DFT results

[DFT-HSE06] M'-YTaO4 (P2/c): frequency of the lowest Γ-point optical mode (negative values denote imaginary frequencies) = 116.7 cm-1
[DFT-PBEsol] tetragonal Ir2HfLa (P4/mmm): frequency of the lowest Γ-point optical mode (negative values denote imaginary frequencies) = 70.84 cm-1, ρph(300 K) in the ab plane = 45.18 uOhm cm, phonon contribution to the c-axis resistivity at 300 K = 46.91 uOhm cm, λe-ph = 1.216, electronic mean free path at T = 300 K = 3.225 nm
[DFT-PBEsol] orthorhombic Ti3C (Immm): frequency of the lowest Γ-point optical mode (negative values denote imaginary frequencies) = 176.6 cm-1
[DFT-PBEsol] B20 RuSi, ε_biax = -1% in the (111) plane: frequency of the lowest Γ-point optical mode (negative values denote imaginary frequencies) = 164.9 cm-1
[r²SCAN+D3(BJ)] monoclinic BiSbSe2Te (P21/m): frequency of the lowest Γ-point optical mode (negative values denote imaginary frequencies) = 39.45 cm-1
[PBEsol+D3(BJ)] hexagonal N (P63/mmc), under an applied pressure of 0.5 GPa: frequency of the lowest Γ-point optical mode (negative values denote imaginary frequencies) = -59.89 cm-1
[DFT-r2SCAN] Sr3Ca3SnS8 (R-3m), +1.5% uniaxial strain along [11-20]: frequency of the lowest Γ-point optical mode (negative values denote imaginary frequencies) = 74.54 cm-1, ⟨ε∞⟩ = 4.495, static refractive index n(0) averaged over directions = 2.120
[MACE-MPA-0 (machine-learned potential)] orthorhombic Ga2RhMg3 (Immm), uniaxial [100] strain of -2% (remark: doubtful: it relaxed to a cell whose proportions differ from the given one's by over 8%): frequency of the lowest Γ-point optical mode (negative values denote imaginary frequencies) = 68.03 cm-1